Calculated properties

Formula  Case  Theory  Al-C distance in the transition state (breaking bond) [Å]  Magnitude of the transition state's imaginary frequency (rigid slab) [cm-1]  Net Bader charge on the adsorbate in the transition state [e]  Zero-point correction to the forward barrier [eV]
decomposition of Al(C2H5)3* to Al(C2H5)2* + C2H5* on acac-covered Al/Ni-terminated NiAl(110) at 1.2 acac/nm²  1.64 nm² cell, acac: acetylacetonate  rev-vdW-DF2  3.05  87  0.09  -0.01